Computed values

According to DFT (r2SCAN), a Si atom occupying a Sb lattice site (SiSb) (site 2 of 3) in Au1 La2 Pd3 Sb4 (#21) (1 in 12) has a density of electronic states g(E) within roughly 0.4 eV on either side of the Fermi level of 0.356 states/eV per atom.